Calculated properties

According to DFT-r2SCAN, TaVIrPt (Pmmm) has an interband ε2 (3 eV) of 23 and an interband ε2 (5 eV) of 13.
According to r²SCAN+rVV10, Sn3AsSe2 (I4/mmm) has a nearest neighbours (Sn–As) of 2.89 Å and a nearest neighbours (Sn–Se) of 2.93 Å.